tin chromium molybdenum sulfide (Sn2CrMoS8) (P3m1, no. 156) / LDA+SOC (remark: not the ground state) / electronic DOS in a window of about ±0.4 eV centered on the Fermi energy: 0.256 states/eV per atom / highest spin moment of any atom: 0.233 μ_B / maximum absolute local orbital moment: 0.002 μ_B
FeB-type zirconium monogermanide / r²SCAN+SOC / electronic DOS in a window of about ±0.2 eV centered on the Fermi energy: 0.225 states/eV per atom
rubidium manganese iodide (Rb2MnI4) (I4/mmm, no. 139) / LDA (remark: doubtful: it includes the strain energy of another functional's geometry) / ΔHf: -1.19 eV per atom
As1 Ge1 Rh2 Y1 (I4mm, no. 107) / HSE06 / c33: 245.7 GPa / c44: 67.80 GPa / isotropic Poisson ratio (VRH): 0.294 / aggregate compressional wave velocity VP: 5.410 km s⁻¹ / polycrystalline transverse sound velocity: 2.924 km s⁻¹ / elastic Debye temperature θD: 377.1 K
MgCu2SnSe4 (I-4), +4.5% shear strain between [110] and [001] / SevenNet-0 (machine-learned potential) (remark: without LO-TO splitting) / ω_max(Γ): 256 1/cm
iron copper nitride (FeCuN) (P4/nmm, no. 129) / r2SCAN / calculated band-gap energy: 0.00 eV
orthorhombic SiSe2 (Ibam), at 0.5 GPa / r²SCAN+D3(BJ) / volume change: -3.608 %
Hg4 Mg2 S3 Se3 (P1, no. 1) / r2SCAN (remark: without LO-TO splitting) / ω_max(Γ): 351 1/cm
Cu2HgSiSe4 (I-42m) / PBEsol (remark: doubtful) / c-axis component of the lattice thermal conductivity tensor at room temperature: 1.647 W/mK
potassium dichloroiodate (KICl2) (R-3m, no. 166) / LDA (VWN) / me*: 0.84 mₑ
Hf1 S1 Se1 (P3m1, no. 156) / PET-OMAD-S+D3(BJ) (machine-learned potential) (remark: without LO-TO splitting) / ω_max(Γ): 323 1/cm
intermetallic LaYGa2In2 (P-3m1, no. 164) / mBEEF / electronic DOS in a window of about ±0.2 eV centered on the Fermi energy: 0.474 states/eV per atom
Se2 Sn1 Te2 Zr1 (P2/m, no. 10) / rVV10 / ΔHf: -0.61 eV per atom
Cu2 Ge1 Mg1 Te4 (I-42m, no. 121), at 4 GPa / PET-OMat-S (machine-learned potential) / lowest q = 0 optical phonon frequency ν_opt (minus sign if imaginary): 32.39 1/cm
calcium hafnate (CaHfO3) (R-3, no. 148) / r2SCAN / mean atomic volume: 13.5 A^3/atom
As2 Ga7 N3 Sb2 (P1, no. 1) / TASK / calculated band-gap energy: 0.75 eV
C2 Mo1 N2 Ru2 W5 (C2, no. 5) / r2SCAN / mean atomic volume: 12.1 A^3/atom
indium aluminum nitride (In2AlN3) (P3m1, no. 156), at 15 GPa / B1WC / mean atomic volume: 12.5 A^3/atom
ReCu4In (F-43m) / GAM / ΔHf: 0.34 eV per atom
iridium silver telluride (IrAgTe4) (P2/m, no. 10), at 1 GPa / HSE06 / mean atomic volume: 26.3 A^3/atom
Au1 Br2 Cl2 K2 (Cmmm, no. 65), -1.5% biaxial strain in the (001) plane, other dimensions held / optB86b-vdW / electronic DOS in a window of about ±0.2 eV centered on the Fermi energy: 0.409 states/eV per atom / total energy per atom referenced to zero strain: 2.290 meV atom⁻¹ / average in-plane stress (σxx + σyy)/2 (tensile > 0): -0.719 GPa
Cd4SSe3 (R3m), +1% biaxial strain in the (0001) plane / Stillinger-Weber (force field) (remark: without LO-TO splitting) / ω_max(Γ): 354 1/cm
intermetallic YZn2GaAl (Imm2, no. 44) / HSE06 (remark: doubtful: it includes the strain energy of another functional's geometry) / ΔHf: -0.48 eV per atom
intermetallic HfTiHg (P4/nmm, no. 129) / PET-OMAD-S (machine-learned potential) / c44: 53.85 GPa / isotropic Poisson ratio (VRH): 0.400
intermetallic Ni5Au (P4/mmm, no. 123) / HSE06 (remark: doubtful) / ΔHf: -0.02 eV per atom
intermetallic Nb3Pd2 (I4/mmm, no. 139), +1.5% biaxial strain in the (001) plane / optB88-vdW / calculated band-gap energy: 0.00 eV
cesium thallium fluoride (Cs3TlF4) (R3m, no. 160), +1% biaxial strain in the (0001) plane / RS-DDH / calculated band-gap energy: 6.94 eV
intermetallic CaCuAl (P-62m, no. 189) / PBEsol / bulk modulus B0: 62 GPa
C1 Ga4 O4 (I-4, no. 82), +1.5% uniaxial strain along [110] / PBEsol / lowest q = 0 optical phonon frequency ν_opt (minus sign if imaginary): 151.0 1/cm / ε∞ (isotropic average): 4.482 / static refractive index n(0) averaged over directions: 2.117
As1 K4 Na2 P1 (P-6m2, no. 187), on the lattice of K4Na2PSb / HISS / calculated band-gap energy: 0.91 eV
scandium yttrium phosphide (ScY2P) (R-3m, no. 166) / PBEsol / ΔHf: -0.65 eV per atom
intermetallic MgRh2Ga (Fm-3m, no. 225) / PBEsol / bulk modulus B0: 176 GPa